Computed values

formula  symmetry  case  method  remark  result
Ta solute atom at the Σ9 (114) symmetric tilt grain boundary about the [1-10] axis in body-centred cubic W  -  W-site substitution at the site of greatest compression, GB area per solute 0.85 nm²  DFT (r2SCAN)  this method missed its lab check  impurity segregation energy with respect to the substitutional position in bulk W (negative = attractive) 0.56 eV
cubic Ir (iridium)  No. 225  triangular cluster of 10 Ir adatoms on the (111) surface, no reconstruction, monatomic height, on regular lattice sites, (6×6) surface cell, bounded by A-type steps with square microfacets  DFT-PBEsol  -  work function Φ 5.20 eV
amorphous In-Zn oxide (In:Zn = 1:3)  -  Zn atom (bonded to 4 O; 3.91 Å from the defect) at interstitial H (charge -1; as a hydroxyl; nearest metals In at 2.5 Å, Zn at 2.5 Å, Zn at 2.6 Å, Zn at 2.6 Å and Zn at 2.7 Å)  DFT (r2SCAN)  not checked against measurements; a learned potential made the glass; it may ionize in a larger cell; metals trap two of the electrons, and in HSE06 such forms are almost never as stable as charge +1; includes a lasting rearrangement of the glass; without the cell's charged background, about 0.2 eV higher per unit of positive charge; with the core hole its sign may differ  initial-state Zn 1s core-level shift (CLS) from the mean Zn binding energy in the defect-free film -0.24 eV; defect-induced initial-state shift in the Zn 1s binding energy of the same atom -0.28 eV
β-Si3N4(0001) with NH2 and NH coverages of 6.0 and 6.0 nm⁻²  -  band of the Si-N stretch of NH bonded to Ru and Si (one mode per cell) at the reacting site after the step N-H* + RuCp2 → N-Ru(C5H5)* + CpH, 1.5 nm² per periodic cell  DFT-PBEsol  the product may have lower forms  average length of the stretching bonds 1.712 angstrom
amorphous InGaZnO4 of low density (5.24 g/cm³)  -  O atom (neighbours Ga at 1.89 Å (which has 4 O), In at 2.25 Å (5 O), In at 2.29 Å (5 O), In at 2.36 Å (5 O); 2.66 Å from the defect) at an O vacancy (charge +2; the missing O was bonded to 1 In, 1 Ga and 1 Zn; nearest metals In at 2.2 Å, Zn at 2.7 Å, Ga at 2.8 Å, Zn at 3.0 Å and Zn at 3.2 Å), 1 eV broadening, energy scale calibrated to ZnO's measured peak  r2SCAN with a full core hole  such values missed their lab check; a learned potential made the glass  oxygen K-edge XAS onset (0.25 Mb cross-section threshold) 531.29 eV; normalized first moment of the O K-edge XAS spectrum over 528–548 eV 538.40 eV; X-ray absorption peak energy Ep (O K edge, 1st of 4 peaks) 532.3 eV; O K-edge XAS peak position (peak 2 of 4) 536.3 eV; energy position of peak 3 of 4 in the O K-edge absorption spectrum 539.7 eV; energy position of peak 4 of 4 in the O K-edge X-ray absorption near-edge structure 543.3 eV
sublimation Ga2(C5H9O2)2(C4H9)4(s) → Ga2(C5H9O2)2(C4H9)4(g) (C5H9O2 has SMILES [O-]CC1CCCO1, C4H9 has SMILES [CH2-]C(C)C)  -  molecular crystal, SG P-1, 1 f.u./primitive cell, hypothetical structure modeled on the Al analog  r2SCAN-D4//rev-vdW-DF2  the same calculation in rev-vdW-DF2 missed its lab check on differences between like compounds  electronic energy change on sublimation (no vibrational terms) 150.5 kJ mol⁻¹; enthalpy change on sublimation at 298 K 147.9 kJ mol⁻¹; dispersion component (D4) of the static energy of sublimation 104.5 kJ mol⁻¹
a single Nb adatom at an A step (with a square microfacet) of Ni(111)  -  -  transition-state theory on r2SCAN+rVV10 with RPBE's prefactor  this method missed its lab check on barriers; the adatom is metastable, as it's lower once it enters or rearranges the surface; only a scale, as the barrier is under 3 kT  terrace diffusion hop rate per path at 25 °C 4.3e+11 s⁻¹; terrace diffusion hop rate per path at 100 °C 6.4e+11 s⁻¹; terrace diffusion hop rate per path at 250 °C 9.9e+11 s⁻¹; terrace diffusion hop rate per path at 400 °C 1.3e+12 s⁻¹
alpha-alumina  No. 167  C-on-Al substitution next to a C-on-Al substitution (CAl–CAl), charge +4, Ci symmetry, local vibrational mode: the 3rd highest of 6, shared by the defect's C and C  DFT (r2SCAN)  its lab check passed, but had no case like this  harmonic isotopic shift Δν of the doubly labelled ¹³C₂ defect relative to the ¹²C₂ defect -38.3 cm-1
cubic AlPt  No. 198  unsupported (100) film with a thickness of 3.9 nm, made, 32 atomic layers, both surfaces Al/Pt-terminated and cleaved 0.92 Å above the next Al/Pt layer  PBEsol on rescaled r2SCAN geometries  not checked against measurements  excess energy with respect to bulk at 0 K 0.076 eV atom⁻¹; excess energy normalized by the nominal surface area at 0 K 1.64 J/m^2
amorphous phase of In-Ga-Zn-O with 1:4:1 cation stoichiometry  -  H atom (neighbours In at 1.83 Å (which has 4 O); nearest O at 2.66 and 2.69 Å) at interstitial H (charge -1; as H on metal; nearest metals In at 1.8 Å, In at 3.0 Å, Ga at 3.1 Å, Ga at 3.2 Å and Ga at 3.2 Å)  HSE06 on r2SCAN geometries  such values missed their lab check, which had only other elements; a learned potential made the glass; usually not the lowest form at this charge; includes a lasting rearrangement of the glass  C_Q (e²qQ/h) of ²H 0.042 MHz; electric field gradient asymmetry parameter 0.05
the gas-phase protolysis In(CH3)3 + (CH3)3CNH2 → In((CH3)3CNH)(CH3)2 + CH4  -  -  CCSD(T)//ωB97X-D3(BJ)  -  enthalpy of reaction at 298 K -54.6 kJ mol⁻¹
MgO  Fm-3m  Nb on Mg's site, net spin 2 μB at charge +1 and 3 μB at charge 0  hybrid DFT (HSE06)  -  mass-weighted displacement ΔQ between charge states +1 and 0 1.08 amu^½ Å; maximum ionic displacement between the +1 and 0 charge states 0.10 angstrom
3C-SiC  F-43m  B on Si's site next to B on Si's site, 3C polytype, charge -1, Cs symmetry, local vibrational mode: the highest of 4, mostly of atoms other than the defect's B and B, in a phonon gap  HSE06 at r2SCAN's lattice  its lab check passed, but had no case like this  harm. freq. 721 cm-1
amorphous In-Ga-Zn oxide (In:Ga:Zn = 1:3:6)  -  O atom (bonded to 1 In and 3 Zn at 1.92 to 2.11 Å), defect-free, quenched sample 5  LAK on r2SCAN geometries  such values missed their lab check; a learned potential made the glass  electric quadrupole coupling constant C_Q of the O-17 nucleus -2.65 MHz
intermediate formed during Ga–O scission of the Ga2O3 model cluster Ga(OH)F(H2O)-OGa(OH)2(H2O) by aqueous HCl  -  3 further explicit waters, etchant at 1 mol/L, its parts already together, a path on which the metal first binds the new group; at this point: with the bond whole and a new group other than water on the metal  B3LYP-D4/C-PCM  -  ∠(new bond, bond to LG) 89 °
amorphous In-Ga oxide (In:Ga = 1:5)  -  O atom (bonded to 3 Ga at 1.83 to 1.94 Å), defect-free, quenched sample 6  LAK on r2SCAN geometries  such values missed their lab check; a learned potential made the glass  electric quadrupole coupling constant C_Q of the O-17 nucleus 5.20 MHz